Compound  Space group  Functional  Remark  E_mix (ref. TiCu2 and TiAg2, both P6/mmm) [meV/atom]
Ti2CuAg3  P-6m2, no. 187  SCAN  doubtful: it includes the strain energy of another functional's geometry  34.09